Calculated properties

GeSi7 [P-43m], (310) surface by r²SCAN -> E_surf 1.51 J/m²
rhombohedral NaBa3NbO6 [No. 167] by r²SCAN -> density 5.68 g/cm3, formation energy with respect to competing phases -51 meV/atom, cohesive energy per atom 5.71 eV per atom
orthorhombic Hf6N [No. 51], (111) face by r²SCAN -> work function φ 3.85 eV
cubic Fe3Ni20B6 [No. 225] by r²SCAN -> G 98 GPa, Young's modulus 259 GPa
monoclinic IrSiTe [No. 15] by r²SCAN -> r2SCAN high-frequency relative permittivity 17.00
orthorhombic CuInSeS [No. 24], (012) face by r²SCAN -> E_surf 0.50 J/m²
hexagonal Hf12InPbGe4C6 [No. 174] by r²SCAN -> net magnetic moment μ 0.00 Bohr magnetons per atom
orthorhombic Ba3Sn2(BO3)3Br [No. 20] by r²SCAN+rVV10 -> B0 48 GPa